DFT results

GGA-PBEsol gives Sc₂IrSn in P4/mmm a bulk elastic modulus of 102 GPa.
LDA gives HfNb2O4 in I41/amd (remark: doubtful: it includes the strain energy of another functional's geometry) a formation energy per atom of -2.73 eV per atom.
MACE-MPA-0 (machine-learned potential) gives ZnAlInTiO₆ in R3 a formation energy per atom of -2.43 eV per atom.
PET-OMAD-S (machine-learned potential) gives AlB₂N₃ in P-4m2 ((001) in-plane biaxial strain of +1.5%) an average volume per atom of 7.4 Å³/atom.